DFT results

Au_Ga in β-gallium oxide (charge -1, spin 1/2, on the Ga site with 6 O at a mean 2.00 Å, about C1 symmetry, nucleus: Ga with 4 O at 1.80 to 1.86 Å, 3.38 Å from the atom with the most spin) was studied in hybrid DFT (HSE06), where its e²qQ/h for ⁶⁹Ga equals 21.2 MHz, its quadrupole asymmetry parameter equals 0.24, its Voronoi atomic spin population ρ equals 0.004 electrons, its s-projected spin magnetization within the atom's PAW sphere equals 0.001 electrons, its spin-up minus spin-down p occupation in the atom's PAW sphere equals 0.002 electrons and its d-orbital spin population in the atom's PAW sphere equals 0.001 electrons.
Fe on Ga's site next to Mg on Ga's site in wurtzite GaN (P63mc) (charge -1, spin 5/2, about Cs symmetry, nucleus: Ga with 4 N at 1.94 to 1.95 Å, 3.18 Å from the atom with the most spin) was studied in hybrid DFT (HSE06), where its e²qQ/h for ⁶⁹Ga equals -1.37 MHz, its quadrupole asymmetry parameter equals 0.28, its Voronoi atomic spin population ρ equals 0.008 electrons, its s-projected spin magnetization within the atom's PAW sphere equals 0.002 electrons, its spin-up minus spin-down p occupation in the atom's PAW sphere equals 0.004 electrons and its d-orbital spin population in the atom's PAW sphere equals 0.003 electrons.
Within PBEsol on HSE06 geometries, the Cl_C–Ga_Si complex in 4H-silicon carbide (#186) (4H polytype, charge -1, spin 1/2, on the hexagonal site of C and the hexagonal site of Si, about C1 symmetry, nucleus: Ga with 3 C at 1.93 to 1.94 Å and 1 Cl at 2.32 Å, part of the defect, 3.83 Å from the atom with the most spin) is found to have an e²qQ/h for ⁶⁹Ga of 91.9 MHz and a Voronoi atomic spin population ρ of 0.000 electrons.